Q: What does HSE06-D3(BJ)//r2SCAN+rVV10 give for the reaction O-SiCl3* + N2H4 → O-SiCl2(NHNH2)* + HCl (co-reactant's ligand exchange; following O-H* + SiCl4 → O-SiCl3* + HCl; the grafted Si is bonded to one O of the surface) on OH-terminated α-cristobalite SiO2(101) with 4.9 OH nm⁻² as single silanols (A_cell = 1.63 nm²) (remark: not checked against measurements)?
A: The E_ads before reaction (negative = bound) is -0.99 eV, the reaction energy with reactants and products at infinite separation is 0.04 eV, the overall reaction energy at the most favourable site found (isolated reactants → isolated products) is -0.15 eV, the pre-desorption reaction energy E_rxn (vs. separated reactants) is -0.41 eV and the E_des of the gas-phase product is 0.45 eV.

Task: estimate the RPBE//r2SCAN+rVV10 result for the etch step Cl(g) → Cl (on its neighbour Si), with the surface's C-Si (the named bond) parted (the first reaction of Cl• near the C-Si dimer bond of (*Si)2(*SiCl)CCl; C in place of the reacting Si atom) on dimer-reconstructed Si(100)-(2×1) surface with each dimer atom capped by one Cl (1.18 nm² slab cell) (remark: not checked against measurements; without the halogen atom's spin-orbit coupling).
Answer: reactant adsorption energy before reaction (negative means binding) -0.12 eV

Q: What does rev-vdW-DF2//r2SCAN+rVV10 give for the etch step (*Ge)2(*GeH)GeI + I(g) → (*Ge)(*GeH)GeI2 + *Ge• (I• breaking the Ge-Ge back bond) on Ge(100)-(2×1), with one H on each dimer atom (1.28 nm² cell) (remark: not checked against measurements; without the halogen atom's spin-orbit coupling)?
A: The reactant adsorption energy before reaction (negative means binding) is -0.69 eV.

Q: What does HSE06-D3(BJ)//r2SCAN+rVV10 with a ωB97M-V cluster correction give for the etch step (*N)SiF3 + HF(g) → *NH + SiF4(g) (HF breaking the last Si-N back bond, with a neighbouring group of the surface as the proton's relay; once the site has reacted with 2 HF) on β-Si3N4(0001) with OH and NH coverages of 6.0 and 6.0 nm⁻² (A_cell = 1.50 nm²) (remark: not checked against measurements; the surface is metastable, as it has a lower form)?
A: The E_ads of the reactant (negative if bound) is -0.55 eV, the ΔE_rxn with reactants and products at infinite separation is -0.47 eV and the energy change on forming the adsorbed products from the separated reactants is -0.87 eV.